Computed values

F6HgMoRb2 (#225) / PBEsol / V/N 22.1 Å^3/atom
ThIrCd (P-62m) / MACE-MPA-0 (machine-learned potential) / V/N 22.6 Å^3/atom
LuMnSi3 (P63/mmc) / PBE / V/N 15.5 Å^3/atom
C6MoSi2Ti3 (#5) / PBEsol / V/N 12.0 Å^3/atom